Calculations on CuInGe₂P₄ (space group I4̄2m) with r²SCAN+rVV10 yield a formation energy of -0.2 eV/atom. With r2SCAN, we obtain for SrScRhS₄ (space group P2₁/m) a formation energy of -1.7 eV/atom. Calculations on ScMoSbO₆ (space group C2/c) with r²SCAN+rVV10 yield a formation energy of -2.4 eV/atom. With r²SCAN+U, we obtain for YCo(BO3)2 (space group P2/c) a formation energy of -2.5 eV/atom.